GGA-PBEsol gives Mg1 Te4 Zn3 (P-43m) a heat of formation of -0.5 eV atom⁻¹. DFT-LDA gives Ca1 Sn2 (P-3m1) a heat of formation of -0.5 eV atom⁻¹. In the lab, TiAl3 (I4/mmm) shows a formation enthalpy of -142.26 kJ/mol (298 K). LAK predicts that D022 TiAl3 has a heat of formation of -0.4 eV atom⁻¹. HSE gives Sc1 Ta5 (Cmmm) (remark: doubtful: it includes the strain energy of another functional's geometry) a heat of formation of 0.1 eV atom⁻¹. HSE gives Hg2SnSiAs4 (I-4) a heat of formation of -0.1 eV atom⁻¹. PET-OMat-S (machine-learned potential) predicts that C2 Fe1 Mn1 Y4 Zn2 (I4/mmm) has a heat of formation of -0.4 eV atom⁻¹. PET-OMat-S (machine-learned potential) gives Sc2RuMg2 (I4/mmm) a heat of formation of -0.3 eV atom⁻¹. GGA-PBEsol gives Al1 Nb1 O6 Pb2 (Fm-3m) a heat of formation of -2.3 eV atom⁻¹. GGA-PBEsol gives Ba2LaAgF8 (I4/mmm) a heat of formation of -3.5 eV atom⁻¹. PET-OMAD-S (machine-learned potential) gives Cd3 Se1 Sn2 Te4 (I4mm) a heat of formation of -0.3 eV atom⁻¹. HSE06+D3(BJ) predicts that F12 Mg1 Sb2 (P-1) has a heat of formation of -2.6 eV atom⁻¹. AM05 gives Cl2 F2 Pd1 Rb2 (Pmm2) (remark: doubtful: it includes the strain energy of another functional's geometry) a heat of formation of -1.7 eV atom⁻¹.